Calculated properties

formula & space group & functional & average electron effective mass [mₑ] \\
\hline
trigonal RbSbP2O8 & P-3, #147 & r²SCAN & 1.10 \\
rhombohedral Tb3CeNa4S8 & R-3m, #166 & r²SCAN & 0.67 \\
monoclinic TiGe2O6 & C2/c, #15 & r²SCAN & 3.10 \\
cubic Li13P4N10Cl3 & Fm-3m, #225 & r²SCAN & 0.70 \\
orthorhombic SnAl4O7 & Pmn21, #31 & r²SCAN & 0.66 \\
Tb2Co(SO4)2(TeO3)2 & P-1 & r²SCAN+U & 42.00 \\
triclinic Fe2TlRbBr8 & P-1, #2 & r²SCAN+U+rVV10 & 9.60 \\
cubic PuLiFr2Br6 & Fm-3m, #225 & r²SCAN+rVV10 & 11.00 \\
calcioaravaipaite (AlPbCa2F9) & - & r²SCAN+rVV10 & 1.80 \\
triclinic AlBa2S4 & P-1, #2 & r²SCAN+rVV10 & 0.91 \\
ZnIn2SeS3 & P1 & r²SCAN+rVV10 & 0.21 \\
monoclinic RuRhBa2O6 & C2/m, #12 & r²SCAN & 7.90 \\